Computed values

With vdW-DF-C09, we obtain for La3RuSn (P2_1/m, no. 11) (remark: doubtful: it includes the strain energy of another functional's geometry) an enthalpy of formation of -0.47 eV per atom. With optPBE-vdW, we obtain for IrIn3 (Cmcm) (remark: doubtful: it includes the strain energy of another functional's geometry) an enthalpy of formation of -0.11 eV per atom. With r2SCAN+D3(BJ)-ATM, we obtain for La3InGe (Fmmm, no. 69) (remark: doubtful: it includes the strain energy of another functional's geometry) an enthalpy of formation of -0.71 eV per atom. With PET-OMat-S (machine-learned potential), we obtain for SmAgPb (P6_3mc, no. 186) an enthalpy of formation of -0.45 eV per atom.